First-principles data

Crystal, Symmetry, System, Functional, Remark, ¹⁴N Fermi contact hyperfine constant [MHz], Nitrogen-14 anisotropic hyperfine parameter (A∥ − a)/2 [MHz]
wurtzite AlN, P63mc, "Hf on Al's site next to O on N's site, charge +1, spin 1/2, about C1 symmetry, nucleus: N with 3 Al at 1.87 to 1.90 Å and 1 Hf at 2.10 Å, 2.1 Å from the atom with the most spin", r²SCAN on HSE06 geometries, in a test radical the isotropic part was over 25% off the all-electron value, 15.5, 1.96
zinc-blende BN, -, "Be–vacancy defect pair (BeB–VN), charge -1, spin 1/2, about Cs symmetry, nucleus: N with 4 B at 1.54 to 1.56 Å, 1.54 Å from the atom with the most spin, mean of 2 alike", r²SCAN on HSE06 geometries, in a test radical the isotropic part was over 25% off the all-electron value, 5.68, 1.37